formula & symmetry & system & theory & remark & result \\
\hline
PtInGa & F-43m & - & r²SCAN & - & integrated solar absorptance A_sol of an optically flat surface 24 %; −Re(ε)/Im(ε) at a wavelength of 633 nm 2.15; power reflection coefficient at 633 nm 80 %; daylight transmittance at a film thickness of 10 nm 51 %; polarization contrast in reflectance at 633 nm 0 points; imaginary part of the interband dielectric function averaged over 800–2500 nm 21.5 \\
C2O2Tl & #69 & - & r²SCAN+rVV10 & - & mean atomic volume 16.5 Å3/atom \\
CaCu2O3 & #59 & - & rev-vdW-DF2 & - & volumetric mass density 4.83 g/cm^3; decomposition energy ΔE_d (compound minus competing phases) 58 meV per atom; Fermi-level density of states 0.27 per eV per atom \\
F6Rb2Ti & #186 & - & r²SCAN & - & ΔE_f -3.53 eV atom⁻¹ \\
Se3SnTl4 & #108 & - & r²SCAN+rVV10 & - & net magnetic moment μ 0.00 μB per atom \\
Cs2NaBiCl6 & Fm-3m & - & r²SCAN, of the electrons alone, at long wavelengths & - & birefringence magnitude 0.000; optical refractive index 1.722 \\
Bi2AsS2 & C2/m & - & optB86b-vdW & - & net magnetic moment μ 0.00 μB per atom \\
RbGaO2 & I-42d & - & r²SCAN & - & mean atomic volume 16.2 Å3/atom \\
ZnGaBS4 & I-4 & - & HSE06 & - & ΔE_f -0.73 eV atom⁻¹ \\
CuLiPt2 & #74 & - & r²SCAN & - & computed bandgap 0.00 eV \\
GeLiSbTe3 & #144 & - & r²SCAN+rVV10 & - & volumetric mass density 5.69 g/cm^3; decomposition energy ΔE_d (compound minus competing phases) 27 meV per atom; crystal binding energy relative to isolated atoms 3.01 eV atom⁻¹ \\
β-O5PV & - & temperature: 300 & PBEsol & - & lattice thermal conductivity along the most conductive direction at room temperature from the Boltzmann transport equation with PBEsol 6.98 W m⁻¹ K⁻¹; average κ_L at room temperature without isotope scattering (PBEsol, phonon BTE) 4.52 W m⁻¹ K⁻¹; relative contribution of four-phonon processes to the scattering of heat-carrying modes at room temperature, from the Boltzmann transport equation with the PBEsol functional 23 %; phonon mean free path at 50% cumulative lattice thermal conductivity at room temperature (BTE, PBEsol) 9.1 nm; PBEsol lattice thermal conductivity κ_a at room temperature from the Peierls–Boltzmann equation 5.06 W m⁻¹ K⁻¹; lattice thermal conductivity along the b axis at room temperature from the Boltzmann transport equation with PBEsol 6.98 W m⁻¹ K⁻¹ \\
Br2HgSe2Zn2 & #115 & - & r²SCAN+rVV10, averaged at 300 K & - & average hole effective mass 0.92 m0 \\
CsSnI2Cl & Pnma & - & r²SCAN+rVV10 & - & electron density-of-states effective mass 0.90 m0; electron effective mass in the lightest direction 0.45 m0; maximum directional electron effective mass 1.68 m0; vertical energy gap from the conduction band edge to the next band up 0.14 eV; hole DOS mass 3.28 m0; hole effective mass in the lightest direction 0.65 m0 \\
BK2NaP2 & #72 & - & r²SCAN, of the electrons alone & - & optical refractive index 2.654 \\
K2BC3N3 & Fdd2 & - & r²SCAN+rVV10 & - & net magnetic moment μ 0.00 μB per atom \\
IPZr & #166 & - & r²SCAN & - & CBM effective mass 1.13 m0 \\
CF2Mo2 & #164 & - & a fit to the RPA's screening (on r²SCAN's bands) & - & range-separation parameter of the model dielectric function 1.37 Å⁻¹ \\
ISSm & #59 & - & r²SCAN+rVV10 & 4f moments left out & net magnetic moment μ 0.00 μB per atom \\
BaLiP & #194 & - & r²SCAN+rVV10 & - & min ω_opt(Γ) 64 cm^-1; highest Γ-point phonon frequency including LO–TO splitting 397 cm^-1; mean wavenumber of the polar vibrational modes 126 cm^-1 \\
Al2MgTe4 & #227 & - & G₀W₀@r²SCAN (with r²SCAN's spin-orbit coupling added) & - & minimum vertical band gap from one-shot GW with spin-orbit coupling 1.50 eV; computed energy of the minimum direct gap above E_g in G₀W₀ with SO coupling 0.03 eV \\
Al3Ca2Li & #166 & - & r²SCAN, from the optical spectrum & - & plasma frequency of the Drude term 4.91 eV \\
Na2ZnBr4 & Pmn21 & - & PBEsol & - & volumetric mass density 3.42 g/cm^3 \\
Li2IrF & P63/mmc & - & optB86b-vdW & - & mean atomic volume 10.6 Å3/atom \\
AlHg2LiMg2 & #51 & - & r²SCAN & - & volumetric mass density 7.02 g/cm^3; crystal binding energy relative to isolated atoms 1.78 eV atom⁻¹; Fermi-level density of states 0.268 per eV per atom \\
BaN4SrTh2 & #166 & - & r²SCAN+rVV10 & without LO-TO splitting & ω_max(Γ) 503 cm^-1 \\
Hf2S3Se3 & #6 & - & HSE06 with spin-orbit coupling & - & computed bandgap 1.11 eV \\
Cl4GaRb & #62 & - & the Bethe-Salpeter equation (on r²SCAN's bands) & - & total oscillator strength f_tot of the first bright exciton 0.94 per nm³; energy of the lowest singlet exciton relative to the lowest triplet 347.0 meV; first bright exciton's oscillator strength in its most strongly absorbed polarisation 2.8 per nm³; lowest singlet exciton binding energy from the Bethe–Salpeter equation 1.621 eV; energy separation from S_1 to the first bright excitonic state 295 meV; splitting between the lowest singlet and the first non-dark singlet 0.000 meV \\
CaYTl2 & Fm-3m & - & PBE & - & ΔE_f -0.39 eV atom⁻¹ \\
AsKMn2Se & #107 & - & r²SCAN & - & maximum local magnetic moment 4.00 Bohr magnetons; magnetization 0.00 T; energy gain of the FM state over the most stable alternative spin configuration -438 meV per magnetic atom \\
Br3Cl3CuNb & #146 & - & r²SCAN & - & computed bandgap 0.74 eV \\
Mo6Be2C7 & R-3m & - & PBEsol, at 300 K with vibrations & - & vibrationally corrected PBEsol equilibrium volume at room temperature 9.47 Å3/atom \\